When a neutral nickel-on-silicon antisite defect (Ni_Si) (next to 1 Ni, 3 Pt and 5 Ti) in titanium platinum nickel silicide Ti₂PtNiSi₂ in Pmn2₁ (24-site supercell) is calculated with PBEsol, the mean outward relaxation of the nearest neighbours around the defect is -0.029 Å and the maximum atomic displacement in the host lattice is 0.113 Å.

When a neutral vacant oxygen site (Va_O) in orthorhombic HgO (32-site supercell) is calculated with r2SCAN+D3(BJ), the mean outward relaxation of the nearest neighbours around the defect is -0.282 Å and the maximum atomic displacement in the host lattice is 0.402 Å.

We ran r2SCAN on a neutral aluminum-on-indium antisite defect (Al_In) in ordered Sc₀.₅In₀.₂₅Al₀.₂₅N in Pmm2 (32-site supercell) and found that its mean outward relaxation of the nearest neighbours around the defect is -0.123 Å and its maximum atomic displacement in the host lattice is 0.144 Å.

We ran PBEsol on a neutral vacant bismuth site (Va_Bi) in intermetallic CaHgBi in F-43m (24-site supercell) and found that its mean outward relaxation of the nearest neighbours around the defect is -0.585 Å and its maximum atomic displacement in the host lattice is 0.585 Å.